When Fe7GaN2 in Fm-3m is calculated with DFT-r2SCAN, the 2p orbital population per N atom (occupied states) is 4.3 and the mean energy of the filled nitrogen 2p states measured from the Fermi level is -6.99 eV.

When Na2H2S in I4/mmm is calculated with r2SCAN shifted to the HSE06 gap, the n(E ⊥ c) at 589 nm is 1.84 and the refractive index n_c at 589 nm is 2.03.

When Rb4H2S in I41/amd is calculated with r2SCAN+rVV10, the stiffness matrix element C11 is 32.1 GPa, the stiffness matrix element C12 is 8.0 GPa, the stiffness matrix element C13 is 6.2 GPa, the stiffness matrix element C33 is 32.2 GPa, the stiffness matrix element C44 is 8.1 GPa and the stiffness matrix element C66 is 3.9 GPa.

We ran r2SCAN+rVV10 on Nb3Se2S4 in P3m1 and found that its avg. Bader charge (Nb) is 1.67 e, its avg. Bader charge (Se) is -0.73 e and its avg. Bader charge (S) is -0.88 e.